DFT results

Formula; Case; Theory; Remark; Harmonic wavenumber [cm-1]
OH-terminated amorphous SiO2 (4.1 OH nm⁻²); "band of the N-C stretch of CH3 bonded to N (mixed with the N-C stretch of CH2 bonded to C and N; the higher in wavenumber of 2 such; one mode per cell) at the reacting site before the step O-H* + O-Hf(NEtMe)3* → (O)2Hf(NEtMe)2* + HNEtMe (earlier: Hf(NEtMe)4 binds at O-H and loses NEtMe as HNEtMe), in-plane cell area of 1.5 nm²"; DFT-PBEsol; "such values missed their lab check in r2SCAN+rVV10; one small patch, and a learned potential made the glass"; 1132